Simulation summary

1. Ag migration along a Σ3 [1-10](111) symmetric tilt boundary of bcc-Mo: GGA-PBEsol (remark: the same calculation in r2SCAN missed its lab check) diffusion barrier of the Ag_MoV_Mo pair along [1-10] 1.27 eV, diffusion barrier of the Ag_MoV_Mo pair along [11-2] 1.27 eV, barrier to silver migration by an interstitial or interstitialcy mechanism along [1-10] 1.35 eV, barrier to silver migration by an interstitial or interstitialcy mechanism along [11-2] 1.35 eV